Calculated properties

ordered Si$_{0.875}$Ge$_{0.125}$ (No. 215), V$_{Si}$[0] (next to 4 Si), 32-atom supercell, Si-rich conditions / PET-MAD-S 1.6 (machine-learned potential) / defect formation energy: 3.8 eV